Simulation summary

An F atom (bonded to As of the surface) of reacted XeF2 (split into Xe (with no bond to the surface), F (on Ga) and F (on As)) on bare (110) face of In0.5Ga0.5As (adsorption density 0.69 nm⁻²) was studied in r2SCAN+rVV10 (remark: the alloy is an ordered stand-in; other products may be lower), where its bond length F-As (to the surface) equals 1.78 Å and its height above the adsorbate-free surface's top heavy atom equals 0.7 Å.